Calculated properties

[rVV10] CoNiSn2 (Pmm2, no. 25), ε_[100] = -1.2%, uniaxial: magnetic moment = 0.11 μB/atom